{"compound": "interstitial-type Zn defect near the boundary of non-crystalline HfO₂ on non-crystalline InGaZn₄O₇", "system": "1.0 Å into the amorphous InGaZn4O7 from interface 2, bonded to 4 O at charge +2", "method": "HSE06", "remark": "one site in one model; shallow levels aren't counted; includes a wider rearrangement of the stack; the defect moves or rebonds away from this site", "q for E_VBM ≤ EF ≤ E_CBM in a-InGaZn₄O₇ [e]": 2}
{"compound": "Al on Zn's site near the interface of amorphous Al2O3 on amorphous InGaZn4O7", "system": "3.8 Å into the amorphous InGaZn4O7 from interface 2, at a site bonded to 5 O", "method": "TASK", "remark": "one site in one model; shallow levels aren't counted", "q for E_VBM ≤ EF ≤ E_CBM in a-InGaZn₄O₇ [e]": 1}